Calculated properties

PBEsol run on CoIrW [Imma, No. 74] finished: mean Ir–neighbor distance (6 nearest neighbors) = 2.461 angstrom
MEAM (force field) run on Cu4Pt [R-3m, No. 166] (remark: without LO-TO splitting) finished: highest-frequency Γ mode without LO–TO splitting = 210 cm^-1
HSE06@PBE run on As2Se3 [C2/m], neutral Se vacancy (site 2 of 3), 30-atom cell finished: calculated widest band gap in the vicinity of the Fermi level = 0.959 eV, calculated E_LUMO − E_HOMO = 0.959 eV; vs measured: undoped As2Se3 (amorphous): optical gap = 1.73 eV (300 K, bulk glass)
PBE run on AlAsIn2P2 [P3m1, No. 156], (11-20) facet, d_slab = 8.3 Å finished: electron affinity χ = 3.93 eV